First-principles data

formula	symmetry	system	functional	remark	result
HfO2	Pca21	Mg on Hf's site next to Ti on Hf's site, charge -1, spin 1/2, about C1 symmetry, nucleus: O with 2 Hf at 2.00 to 2.08 Å and 1 Mg at 2.14 Å, 2.66 Å from the atom with the most spin	r²SCAN on HSE06 geometries	this charge is never the stable one; the electron may be partly the host's own; in a test radical the isotropic part was over 25% off the all-electron value	isotropic ¹⁷O hyperfine coupling a -11.1 MHz; axial ¹⁷O hyperfine coupling b (A∥ = a + 2b) -11.0 MHz
HZO	Pc, monoclinic	Hf-site Al adjacent to Hf-site W (Al_Hf–W_Hf), polar orthorhombic phase, Hf and Zr in alternate (001) planes, charge -1, spin 1, about C1 symmetry, nucleus: O with 1 W at 2.09 Å, 2 Zr at 2.14 to 2.29 Å and 1 Hf at 2.25 Å, 2.09 Å from the atom with the most spin	DD-PBE0 on HSE06 geometries	-	isotropic ¹⁷O hyperfine coupling a 1.29 MHz; axial ¹⁷O hyperfine coupling b (A∥ = a + 2b) 1.98 MHz; net spin on the atom (in its Voronoi cell) 0.066 electrons
cubic yttrium oxide	-	Y-site Cu (Cu_Y), charge +2, spin 1, on the Y site with 6 O at a mean 2.28 Å, about C1 symmetry, nucleus: O with 4 Y at 2.18 to 2.39 Å, 2.76 Å from the atom with the most spin	PBEsol on HSE06 geometries	a lower, rearranged state exists	isotropic ¹⁷O hyperfine coupling a -6.05 MHz; axial ¹⁷O hyperfine coupling b (A∥ = a + 2b) -9.76 MHz; quadrupole coupling eQVzz/h of ¹⁷O -1.94 MHz; net spin on the atom (in its Voronoi cell) 0.149 electrons
α-Al2O3	R-3c	Ge on Al's site next to Hf on Al's site, charge -1, spin 1/2, about C3 symmetry, nucleus: O with 2 Al at 1.78 to 1.79 Å and 1 Hf at 2.00 Å, 2.66 Å from the atom with the most spin, mean of 3 alike	PBEsol on HSE06 geometries	-	isotropic ¹⁷O hyperfine coupling a -3.39 MHz; axial ¹⁷O hyperfine coupling b (A∥ = a + 2b) -3.20 MHz; quadrupole coupling eQVzz/h of ¹⁷O -3.33 MHz; net spin on the atom (in its Voronoi cell) 0.026 electrons
β-gallium oxide	-	O-site C adjacent to Ga-site Li (C_O–Li_Ga), charge +1, spin 1/2, on the Ga site with 6 O at a mean 2.00 Å and the O site with 4 Ga at a mean 2.01 Å, about Cs symmetry, nucleus: O with 3 Ga at 1.83 to 1.88 Å, 2.62 Å from the atom with the most spin	DD-PBE0 on HSE06 geometries	this charge is never the stable one	isotropic ¹⁷O hyperfine coupling a -29.7 MHz; axial ¹⁷O hyperfine coupling b (A∥ = a + 2b) -6.13 MHz; quadrupole coupling eQVzz/h of ¹⁷O 5.37 MHz; net spin on the atom (in its Voronoi cell) 0.035 electrons
alpha-quartz germanium dioxide	-	Ge-site Y (Y_Ge), charge +1, spin 1, about C1 symmetry, nucleus: O with 1 Ge at 1.71 Å and 1 Y at 2.07 Å, 2.78 Å from the atom with the most spin	DFT-HSE06	a lower, rearranged state exists; the ground state is unsure	isotropic ¹⁷O hyperfine coupling a -9.37 MHz; axial ¹⁷O hyperfine coupling b (A∥ = a + 2b) -3.12 MHz; quadrupole coupling eQVzz/h of ¹⁷O -5.80 MHz; field-gradient asymmetry η 0.23; net spin on the atom (in its Voronoi cell) 0.035 electrons; net s spin on the atom (in its PAW sphere) 0.002 electrons
hafnon (hafnium silicate)	-	Si-site Al adjacent to O-site N (Al_Si–N_O), charge +1, spin 1/2, about C1 symmetry, nucleus: O with 1 Si at 1.63 Å and 2 Hf at 2.16 to 2.29 Å, 2.65 Å from the atom with the most spin	PBEsol on HSE06 geometries	this charge is never the stable one	isotropic ¹⁷O hyperfine coupling a -3.44 MHz; axial ¹⁷O hyperfine coupling b (A∥ = a + 2b) -3.44 MHz; quadrupole coupling eQVzz/h of ¹⁷O 2.88 MHz; net spin on the atom (in its Voronoi cell) 0.021 electrons
ZrSiO4	I41/amd	La on Zr's site next to N on O's site, charge +1, spin 1/2, about C1 symmetry, nucleus: O with 1 N at 1.37 Å, 1 Si at 1.75 Å and 1 Zr at 2.28 Å, 1.37 Å from the atom with the most spin	DD-PBE0 on HSE06 geometries	a lower, rearranged state exists	isotropic ¹⁷O hyperfine coupling a -17.9 MHz; axial ¹⁷O hyperfine coupling b (A∥ = a + 2b) -26.8 MHz; quadrupole coupling eQVzz/h of ¹⁷O -12.2 MHz; net spin on the atom (in its Voronoi cell) 0.144 electrons